Simulation summary

We ran HISS+SOC on the (010) surface of TaNiP (space group Pnma) (thickness t = 3.6 Å) (remark: doubtful: it includes the strain energy of another functional's geometry) and found that its E$_{surf}$ is 2.35 J/m^2.
We ran DFT (PBEsol) on a Sr dopant on a Nb site in A15 Nb$_3$Pt (1 out of 24) and found that its density of states within about 0.4 eV of the Fermi energy is 0.989 states/eV per atom.
When neutral B in an interstitial position in BaZnIn$_3$ (space group I4mm) (25-atom cell, μ$_i$ = μ$_i$(pure element)) is calculated with HSE06 hybrid DFT (remark: doubtful: it includes the strain energy of another functional's geometry), the formation enthalpy is 2.96 eV.
When SrPdCuAsSb (space group P4/nmm) is calculated with r2SCAN meta-GGA, the formation energy per atom is -0.70 eV/atom.
When the (0001) surface of Mg2Sc2Ag3 (space group R-3m) (7.1 Å film) is calculated with PET-OMat-S (machine-learned potential), the E$_{surf}$ is 0.67 J/m^2.
We ran r2SCAN meta-GGA on RhPdAgIn (space group F-43m) and found that its calculated energy gap is 0.00 eV.
We ran r2SCAN+SOC on a W dopant on a Ca site in infinite-layer CaCuO$_2$ (W doping level: 25%) and found that its density of states within about 0.4 eV of the Fermi energy is 0.418 states/eV per atom.
We ran SOGGA on the (111) surface of Pt3O4 (space group Pm-3n) (8.1 Å film) and found that its WF is 5.39 eV.